Calculated properties

formula  space group  method  result
hexagonal Cu1 Sb2 Sr6  P-62m  r2SCAN+rVV10  K_0 29 GPa
cubic Mn1 Pt1 Ru1 Zn1  F-43m  r2SCAN  imaginary part of the interband dielectric function at 3 eV 19; imaginary part of the interband dielectric function at 5 eV 7.4
Fr2NbIBr5  I4mm  HSE06  calculated band gap 1.2 eV
rhombohedral C3 V4  R-3m  r2SCAN  L* value 79; CIELAB a* 1; colour coordinate b* 1; CIELAB chroma C* 1
Cu2CdGeTe2Se2  C2  r2SCAN+rVV10  avg. Bader charge (Cu) 0.32 e; avg. Bader charge (Cd) 0.68 e; avg. Bader charge (Ge) 0.68 e; avg. Bader charge (Te) -0.35 e; avg. Bader charge (Se) -0.65 e
orthorhombic Al1 Ba4 Zn3  Pmm2  r2SCAN  V/N 35 A^3/atom
cubic Co1 Ga1 Hf1 Pd1  F-43m  r2SCAN  absorption cross section per unit volume of a small sphere in water from 400 to 700 nm 13 μm²/μm³; absorption cross section per unit volume of a small sphere in water from 700 to 1350 nm 5.6 μm²/μm³
Ta2W4Mo  R-3m  r2SCAN  ΔH_f -0.1 eV/atom
cubic Au1 Pt4 Y1  F-43m  r2SCAN  real part of the dielectric constant at a wavelength of 633 nm 4.7; Im(ε) at 633 nm 18
ZrAuZn2  Cmcm  r2SCAN  real part of the dielectric constant at a wavelength of 633 nm 1.5; Im(ε) at 633 nm 24
trigonal Ca1 O6 Sn1 Te1  P-31c  r2SCAN  electron density-of-states effective mass 0.44 m0; effective density of states for electrons at room temperature 7.2e+18 cm^-3; energy offset of the second conduction band from the first 0.87 eV; effective hole mass 5.1 m0; density-of-states mass m_d* for holes 7.7 m0; hole effective density of states (Nv) at room temperature 5.3e+20 cm^-3
cubic Cu6 In1 Sr12  Im-3  r2SCAN  unsigned quadrupole coupling constant (QCC) of Cu 16.6 MHz; highest Cu NQR frequency 8.37 MHz; EFG tensor eigenvalue V_zz for In 0.00 ×10²¹ V/m²
tetragonal In1 Sc8  I4/mmm  r2SCAN  NN Sc–In separation 3.18 Å; first-neighbor distance r(Sc–Sc) 3.21 Å
monoclinic Ag4 F2 O1  C2/m  r2SCAN  avg. Bader charge (Ag) 0.61 e; avg. Bader charge (O) -0.95 e; avg. Bader charge (F) -0.74 e
CaHfSb  P4/nmm  r2SCAN+rVV10  hyperbolic window width 0.30 eV; avg. Im ε_inter for λ from 800 to 2500 nm 11
monoclinic Cl3 F1 Pu2  C2/m  r2SCAN+U  ΔH_f -2.6 eV/atom